DFT results

crystal, symmetry, case, functional, remark, result
monoclinic ZrO₂, -, "Nb–Si defect pair (NbZr–SiZr), charge -1, C1 symmetry, local vibrational mode: the highest of 2, mainly a stretch of O-Si", DFT (r2SCAN), "its lab check passed, but had no case like this", change in harmonic wavenumber when the defect's silicon-28 atom is replaced by silicon-30 -5.5 cm⁻¹; change in harmonic vibrational frequency on ¹⁸O labelling of one ¹⁶O lying 1.64 Å from the Si of the defect -37.9 cm⁻¹
monoclinic InGaZnO₄, "P2/m, No. 10", "Al–H defect pair (Al_Ga–Hᵢ), Ga and Zn ordered in rows, charge +1, C1 but nearly Cs symmetry, local vibrational mode: the highest of 4, mainly a stretch of O-H", DFT (r2SCAN), -, deuterium isotopic shift Δν in the harmonic approximation (D substituted for the defect H) -1004.0 cm⁻¹; harmonic frequency ratio r = ω(H)/ω(D) for deuterium substitution of the defect's hydrogen 1.377; change in harmonic vibrational frequency on ¹⁸O labelling of one ¹⁶O lying 0.97 Å from the H of the defect -10.8 cm⁻¹
bixbyite In2O3, Ia-3, "Ga on In's site next to interstitial O, charge +2, C1 symmetry, local vibrational mode: the 2nd highest of 2, an asymmetric O-O-O stretch", DFT (r2SCAN), "its lab check passed, but had no case like this", Δω_harm (¹⁶O → ¹⁸O at the defect O) -15.1 cm⁻¹
Si, -, "C–N defect pair (Cᵢ–Nᵢ), charge 0, Cs symmetry, local vibrational mode: the 4th highest of 6, shared by the defect's N and C", DFT (r2SCAN), -, harmonic ¹⁴N → ¹⁵N isotope shift for the defect N atom -13.4 cm⁻¹; harmonic isotope shift ν(¹³C) − ν(¹²C) for substitution of the defect C atom -15.4 cm⁻¹
GaN, -, "In–H defect pair (In_Ga–Hᵢ), charge -1, Cs symmetry, local vibrational mode: the highest of 3, mainly a stretch of In-H", DFT (r2SCAN), -, deuterium isotopic shift Δν in the harmonic approximation (D substituted for the defect H) -422.8 cm⁻¹; harmonic frequency ratio r = ω(H)/ω(D) for deuterium substitution of the defect's hydrogen 1.389
monoclinic HfZrO₄, "Pc, No. 7", "N–Sr defect pair (NO–SrHf), polar orthorhombic phase, Hf and Zr in alternate (001) planes, charge 0, at a 3-fold site of O, C1 symmetry, local vibrational mode: the only one, mainly a stretch of O-N", DFT (r2SCAN), "its lab check passed, but had no case like this", harmonic ¹⁴N → ¹⁵N isotope shift for the defect N atom -18.0 cm⁻¹; change in harmonic vibrational frequency on ¹⁸O labelling of one ¹⁶O lying 1.39 Å from the N of the defect -26.0 cm⁻¹
baddeleyite-type HfO₂, -, "Si–O defect pair (Si_Hf–Oᵢ), charge -2, at a 3-fold site of O, C1 symmetry, local vibrational mode: the highest of 3, mainly a stretch of O-Si", DFT (r2SCAN), "its lab check passed, but had no case like this", change in harmonic wavenumber when the defect's silicon-28 atom is replaced by silicon-30 -4.7 cm⁻¹; change in harmonic vibrational frequency on ¹⁸O labelling of one ¹⁶O lying 1.64 Å from the Si of the defect -33.6 cm⁻¹
α-Al₂O₃, -, "vacancy–H defect pair (Vac_O–Hᵢ), charge -1, C1 symmetry, local vibrational mode: the highest of 3, mainly a stretch of Al-H", DFT (r2SCAN), "rough, as the stretch pulls hard on its neighbours", deuterium isotopic shift Δν in the harmonic approximation (D substituted for the defect H) -636.0 cm⁻¹; harmonic frequency ratio r = ω(H)/ω(D) for deuterium substitution of the defect's hydrogen 1.395
α-quartz SiO2, P3221, "B on Si's site next to interstitial H, charge 0, C1 symmetry, local vibrational mode: the 5th highest of 7, in a phonon gap", DFT (r2SCAN), "its lab check passed, but had no case like this", harmonic vibrational frequency shift on substituting ¹⁰B for the defect's ¹¹B 5.5 cm⁻¹
ZnO, -, "Si substitutional on Zn (SiZn), charge +2, C3v symmetry, local vibrational mode: the highest of 3, 2-fold degenerate", DFT (r2SCAN), "its lab check passed, but had no case like this", change in harmonic wavenumber when the defect's silicon-28 atom is replaced by silicon-30 -12.6 cm⁻¹
4H-SiC, P63mc, "interstitial C next to interstitial H, 4H polytype, charge +1, Cs symmetry, local vibrational mode: the 4th highest of 6, a bend or wag of H across its bond to C", DFT (r2SCAN), -, harmonic isotope shift ν(¹³C) − ν(¹²C) for substitution of the defect C atom -1.0 cm⁻¹
β-Si3N4, P63/m, "C on Si's site next to Hf on Si's site, charge 0, C1 but nearly Cs symmetry, local vibrational mode: the 2nd highest of 2", DFT (r2SCAN), may lie within the host's longitudinal optical band, harmonic isotope shift ν(¹³C) − ν(¹²C) for substitution of the defect C atom -23.8 cm⁻¹
Ge, -, "B–H defect pair (B_Ge–Hᵢ), at the measured lattice, charge 0, C3v symmetry, local vibrational mode: the highest of 4, mainly a stretch of B-H", DFT (r2SCAN), "rough, as the stretch pulls hard on its neighbours", deuterium isotopic shift Δν in the harmonic approximation (D substituted for the defect H) -530.8 cm⁻¹; harmonic frequency ratio r = ω(H)/ω(D) for deuterium substitution of the defect's hydrogen 1.390; harmonic vibrational frequency shift on substituting ¹⁰B for the defect's ¹¹B 2.9 cm⁻¹
cubic Y2O3, Ia-3, "Si on Y's site, charge -1, C1 symmetry, local vibrational mode: the highest of 3", DFT (r2SCAN), "its lab check passed, but had no case like this", change in harmonic wavenumber when the defect's silicon-28 atom is replaced by silicon-30 -9.5 cm⁻¹
2H-MoS₂, "P6₃/mmc, No. 194", "Nb–H defect pair (Nb_Mo–Hᵢ), 2H polytype, at the measured lattice, charge 0, Cs symmetry, local vibrational mode: the highest of 3, mainly a stretch of S-H", DFT (r2SCAN), the structure may be metastable in r2SCAN, deuterium isotopic shift Δν in the harmonic approximation (D substituted for the defect H) -701.9 cm⁻¹; harmonic frequency ratio r = ω(H)/ω(D) for deuterium substitution of the defect's hydrogen 1.392; vibrational isotope shift Δν in the harmonic approximation with one S lying 1.36 Å from the defect's H changed from ³²S to ³⁴S -2.2 cm⁻¹